Computed values

- EuMg2 in P63/mmc: r2SCAN E_f -0.1 eV per atom
- 0.6 µm of AlAs, doped to 2e15 cm⁻³: PBE bands matched to HSE06, with golden-rule ionisation and PBE phonon scattering in an energy-diffusion equation E(αp = 10⁴ cm⁻¹) 0.537 MV/cm
- Eu2PI in R-3m, no. 166: r2SCAN+rVV10 theoretical density 6.18 g/cm³, formation energy with respect to competing phases -66 meV/atom, E_coh 4.12 eV per atom, D(EF) 0.41 per eV per atom
- Sr2NiCoO6 in P-3m1: r2SCAN+U site magnetic moment (max.) 0.99 μ_B, magnetisation μ0M 0.00 T, energetic preference for ferromagnetism over the lowest-lying alternative ordering -1 meV per magnetic atom